We ran r²SCAN on the silicon-nitrogen pair (SiB–NB) in h-BN (at the measured lattice, charge +1) and found that its net Bader charge of one boron atom located 3.7 Å from the centre of the defect is 2.22 e, its net Bader charge of one boron atom located 3.8 Å from the centre of the defect is 2.22 e and its net Bader charge of one boron atom located 3.9 Å from the centre of the defect is 2.21 e.